Calculated properties

* ordered TiSi0.5Ge0.5 (space group C2/m): LDA formation energy -0.55 eV/atom
* In2GaAlP4 (space group P-4m2): HSE calculated smallest direct gap 1.889 eV